First-principles data

We ran PET-OMAD-S (machine-learned potential) on CdZn5S6 (P3m1, #156) (at a pressure of 0.5 GPa) and found that its mean atomic volume is 19.9 Å^3/atom.
When LaScNb2O8 (I-4, #82) ([001] axis strained uniaxially by -3%) is calculated with GGA-PBEsol, the mean atomic volume is 12.0 Å^3/atom.
We ran GGA-PBE on BaLaSn2O6 (R32, #155) (at a pressure of 6 GPa) and found that its lattice parameter a is 5.930 angstrom, its cell parameter along the c axis is 14.28 angstrom, its calculated density is 6.982 g/cm^3, its mean nearest-neighbour (NN) spacing is 2.207 angstrom, its minimum distance from Ba to its nearest neighbors is 2.640 angstrom and its maximum first-shell Ba–neighbour separation r_max is 2.640 angstrom.
When 19H-SiC is calculated with HSE06@PBE, the theoretical bandgap energy is 2.91 eV. Measurements on SiC (4H, P63mc) find a band gap of 3.28 eV (300 K).
When high quartz (SiO2) ((11-20) in-plane biaxial strain of +1%) is calculated with r²SCAN, the energy difference ΔE with respect to the unstrained lattice is 1.705 meV per atom and the average in-plane stress (tensile positive) is 2.229 GPa.
We ran GFN1-xTB (tight binding) on GeSi11 (R3, #146) and found that its bulk modulus K is 82 GPa.
We ran GGA-PBEsol on AuCdSn8 (C222) and found that its ΔHf is -0.05 eV per atom.
When rock-salt TiC (Fm-3m, #225) is calculated with GGA-PBEsol, the ΔHf is -0.91 eV per atom. Experiment gives it a formation enthalpy of -185 kJ/mol (NaCl type, 298 K).
When Ru4HfZrSi4 (P4/mmm) is calculated with r²SCAN, the DOS within ~0.2 eV of EF is 0.351 states/eV per atom.
When GaAl3Sb2As2 (Pm, #6) is calculated with GGA-PBEsol, the softest optical mode frequency at q = 0 (negative if unstable) is 47.58 cm⁻¹.
We ran PBE+D3(BJ) on SbNbTe4 (P-6m2, #187) ([1-100] axis strained uniaxially by +1.2%) and found that its average strain perpendicular to the loading direction is -0.441 %.
We ran DFT-LDA on AlB2N3 (Cm) (-1.2% biaxial strain in the (001) plane) and found that its effective mass of electrons is 0.99 m₀.
When Pb2HfNbO6 (P4/mmm) (P4/mmm order with 33% unlike pairs) is calculated with PET-OMAD-S (machine-learned potential), the mean atomic volume is 13.6 Å^3/atom.
When MoAg (P-6m2, #187) is calculated with MACE-MPA-0 (machine-learned potential) (remark: without LO-TO splitting), the top zone-centre optical mode is 155 cm⁻¹.
We ran GGA-PBE on Cd2HgS3 (Imm2, #44) ((001) in-plane biaxial strain of -1.5%) and found that its softest optical mode frequency at q = 0 (negative if unstable) is 30.01 cm⁻¹.
When H2MnFeO4 (Pmc21, #26) ([010] axis strained uniaxially by -0.5%) is calculated with PET-OMat-S (machine-learned potential), the energy difference ΔE with respect to the unstrained lattice is 0.100 meV per atom and the σ (uniaxial, tension positive) is -0.684 GPa.
We ran MACE-MPA-0 (machine-learned potential) on CoNiCu (C2) (-1.5% biaxial strain in the (010) plane) and found that its mean atomic volume is 11.1 Å^3/atom.
We ran GGA-PBEsol on Zr3N2 (R-3c, #167) ((10-10) in-plane biaxial strain of -1%) and found that its mean atomic volume is 13.9 Å^3/atom.
When LaYOsMg (F-43m, #216) is calculated with GGA-PBE, the C44 is 15.64 GPa, the ν (Hill average) is 0.387, the longitudinal acoustic velocity (polycrystalline average) is 3.596 km s⁻¹, the speed of sound (shear waves, polycrystal) is 1.545 km s⁻¹ and the Debye temperature derived from elastic moduli is 179.7 K.
We ran GGA-PBEsol on ZrO2 (P42/nmc) and found that its ε(0) is 50.0. Experimentally, it has a static permittivity of 26 (tetragonal, ceramic, 298 K, at 100 kHz).
We ran vdW-DF-cx on In2B3N5 (Fmm2, #42) (at a pressure of 1 GPa) (remark: doubtful) and found that its reciprocal of the direction-averaged inverse hole effective mass is 1.066 m₀.
When WMo3Te8 (Imm2, #44) is calculated with vdW-DF-cx (remark: doubtful: it includes the strain energy of another functional's geometry), the ΔHf is -0.18 eV per atom.
We ran HSE06@PBE on Ba2OS (R-3m, #166) ((0001) in-plane biaxial strain of +2%) and found that its theoretical bandgap energy is 3.17 eV.
We ran GGA-PBE on Ga3P2As (C2221, #20) and found that its energy difference ΔE with respect to the I-4m2 ordered configuration is -2.184 meV per atom.